Q: What does DFT (r2SCAN) give for Zn5Nd2Ge3 in Amm2, No. 38?
A: The energy of formation is -0.49 eV per atom.

Q: What does HSEsol give for Ta2AgKSi4O14 in Pc, No. 7?
A: The energy of formation is -2.77 eV per atom.